Calculated properties

Formula & Case & Theory & Remark & Reactive adsorption energy from the gas (negative if exothermic) [eV] \\
\hline
AlMe3 adsorbed on bare monoclinic HfO2(001) & coverage 0.95 per nm², reacted: split into AlC2H6 (on Hf and O) and CH3 (on Hf), 1 Al-C bond opened & HSE06-D3//r2SCAN+rVV10 & not checked against measurements; counts from the monomer, though the vapour can be largely dimers; the surface is metastable, as it has a lower form; other products may be lower & -3.93 \\
AlMe3 adsorbed on bare rutile TiO2(110) & coverage 0.87 per nm², reacted: split into AlCH3 (on O) and C2H6 (unbound), 2 Al-C bonds opened and 1 C-C bond formed & HSE06-D3//r2SCAN+rVV10 & not checked against measurements; depends on the slab's thickness; counts from the monomer, though the vapour can be largely dimers; other products may be lower & -3.42 \\
SiCl4 on clean amorphous InGaZnO4 & coverage 0.86 per nm², reacted: split into SiCl3 (on O and Zn) and Cl (on Ga), 1 Si-Cl bond opened & r2SCAN+rVV10 & not checked against measurements; one small patch, and a learned potential made the glass; other products may be lower & -3.12 \\
CoCp2 adsorbed on bare Co(0001) & coverage 1.19 per nm², reacted: split into CoC10H8 (on Co) and 2 × H (on Co), 2 C-H bonds opened & rev-vdW-DF2 & the same calculation in r2SCAN+rVV10 missed its lab check; other products may be lower & -2.20 \\
acetylacetone (enol) adsorbed on hydroxylated monoclinic ZrO2(-111), with 4.5 bridging OH per nm² & coverage 0.75 per nm², reacted: split into C5H7O2 (on Zr) and H (on O), 1 O-H bond opened & HSE06-D3//r2SCAN+rVV10 & not checked against measurements; other products may be lower & -1.81 \\
Zn(C2H5)2/Ti(0001) (clean surface) & coverage 0.84 per nm², reacted: split into ZnC2H5 (on Ti), C2H2 (on Ti) and 3 × H (on Ti), 1 Zn-C and 3 C-H bonds opened & rev-vdW-DF2 & the same calculation in r2SCAN+rVV10 missed its lab check; the program warned about an electronic state; other products may be lower & -5.28 \\
Cl2 adsorption on OH- and H-covered Si(100)-2×1, one OH and one H per dimer, all OH on the same side of the row & coverage 0.85 per nm², reacted: split into 2 × Cl (on Si), 1 Cl-Cl bond opened & ωB97M-V//r2SCAN+rVV10 & not checked against measurements; other products may be lower & -3.91 \\
InMe3 adsorbed on bare NiSi(010), in the setting Pnma, whose b is the shortest axis & coverage 0.89 per nm², reacted: split into InCH3 (on Ni and Si) and 2 × CH3 (on Si), 2 In-C bonds opened & r2SCAN+rVV10 & not checked against measurements; the thin slab distorts; the surface is metastable, as it has a lower form; other products may be lower & -4.23 \\
CH3 on Ru(0001)-(1×1)-H with H in fcc hollow sites & coverage 0.99 per nm², reacted: CH4 (with H from the surface, unbound) & RPBE & not checked against measurements; other products may be lower & -2.02 \\
atomic N adsorbed on amorphous SiO2 with 2.1 OSiMe3 and 2.1 OH per nm² & coverage 0.69 per nm², reacted: CH3N (with CH3 from the surface, on Si) & r2SCAN+rVV10 & not checked against measurements; one small patch, and a learned potential made the glass; the surface is metastable, as it has a lower form; other products may be lower & -3.25 \\
AlEt3 adsorbed on Mo(110), with half a layer of O in threefold hollows (2×1) & coverage 0.89 per nm², reacted: split into AlC4H10 (on O) and C2H5 (on Mo), 1 Al-C bond opened & rev-vdW-DF2 & not checked against measurements; counts from the monomer, though the vapour can be largely dimers; other products may be lower & -2.60 \\
SiH2(NHtBu)2 adsorbed on bare rutile SnO2(110) & coverage 0.58 per nm², reacted: split into SiC8H21N2 (on O) and H (on O), 1 Si-H and 1 N-H bonds opened and 1 N-H bond formed & r2SCAN+rVV10 & not checked against measurements; electrons probably enter the slab's conduction band, so it's sensitive to the cell and method; depends on the slab's thickness; other products may be lower & -4.60 \\
TiCl4 on hydroxylated bixbyite Y2O3(111) with 3.1 bridging OH per nm² & coverage 0.52 per nm², reacted: split into TiCl3 (on O and Y) and Cl (on Y), 1 Ti-Cl bond opened & RPBE-D3//r2SCAN+rVV10 & not checked against measurements; other products may be lower & -3.93 \\
ZrCp(NMe2)3 adsorbed on hydroxylated wurtzite ZnO(10-10), with 3.0 terminal OH, 3.0 bridging OH and 3.0 H2O per nm² & coverage 0.75 per nm², reacted: ZrC11H24N3 (with H from the surface, on O) & rev-vdW-DF2//r2SCAN+rVV10 & not checked against measurements; other products may be lower & -1.29 \\
adsorbed HI on unpassivated Ge(100) with a p(2×2) buckled-dimer reconstruction & coverage 0.78 per nm², reacted: split into I (on Ge) and H (on Ge), 1 I-H bond opened & r2SCAN+rVV10 & this method missed its lab check & -2.29 \\
Cl2 adsorbed on bare W(110) & coverage 0.88 per nm², reacted: split into 2 × Cl (on W), 1 Cl-Cl bond opened & vdW-DF2 & the same calculation in r2SCAN+rVV10 missed its lab check & -5.02 \\